InGaAl2O6 (R3, no. 146), uniaxial strain ε = -2.4% along [0001] by SevenNet-l3i5 (machine-learned potential) => energy relative to the unstrained structure 4.888 meV per atom, uniaxial stress (tension positive) -6.458 GPa
ZrTi3Si2Ge2 (Pm, no. 6), 16 GPa by DFT (PBE) => theoretical VBM–CBM gap 0.00 eV